DFT results

With PBEsol+SOC, we obtain for D019 MoCo3 (P6_3/mmc) (-0.5% biaxial strain in the (0001) plane) a density of electronic states g(E) within roughly 0.2 eV on either side of the Fermi level of 0.814 states/eV per atom, a max. atomic spin moment ms of 0.335 μB and a largest magnitude of the atomic orbital moment μL of 0.011 μB.
Calculations on CuMnO2 (P-1) with TPSSh yield a net magnetization of 0.00 μB per atom.
With HSE06+SOC, we obtain for MnF2 (P4/nbm) a net magnetization of 0.00 μB per atom.
Calculations on Ta3MnFe2 (P4/mmm) with LDA (VWN) (remark: doubtful) yield a density of electronic states g(E) within roughly 0.2 eV on either side of the Fermi level of 0.679 states/eV per atom and a max. atomic spin moment ms of 0.942 μB.